We ran r²SCAN+rVV10 on an orthorhombic (Pca2_1) Hf$_{0.5}$Zr$_{0.5}$O$_{2}$(001) ferroelectric capacitor with O-terminated IrO$_{2}$(100) electrodes at zero bias (8 cation planes thick, ordered alloy, rutile IrO2 strained to fit the film, abrupt single-domain model, polarization counted from cubic fluorite, with 1/2 O added and 1/2 H added for each outermost cation at its top interface, polarized toward the top interface, at the interface that the polarization points away from) (remark: not checked against measurements; the film reconstructed here) and found that its Hf(film)–O(electrode) contacts per unit interface area is 6.3 per nm², its minimum distance between Hf in the film and O in the electrode is 2.21 Å, its mean interfacial bond length between film Hf and electrode O is 2.45 Å, its Zr(film)–Ir(electrode) contacts per unit interface area is 7.6 per nm², its minimum distance between Zr in the film and Ir in the electrode is 2.95 Å and its mean interfacial bond length between film Zr and electrode Ir is 3.41 Å.